## As2Ga4PSb (Pmm2, No. 25)
DFT (PBE) results
wavenumber of the lowest-lying optical phonon at the Brillouin zone centre (negative if imaginary): 56.31 1/cm

## ordered ZnTe0.5S0.5 (P-4m2, No. 115)
BLYP results
wavenumber of the lowest-lying optical phonon at the Brillouin zone centre (negative if imaginary): 61.39 1/cm

## S4SnTi (P-3m1, No. 164), +2.4% (0001) biaxial strain
DFT-LDA results
wavenumber of the lowest-lying optical phonon at the Brillouin zone centre (negative if imaginary): -29.03 1/cm

## Hf3N8Si3 (P-6, No. 174)
PET-OMat-S (machine-learned potential) results
wavenumber of the lowest-lying optical phonon at the Brillouin zone centre (negative if imaginary): -107.1 1/cm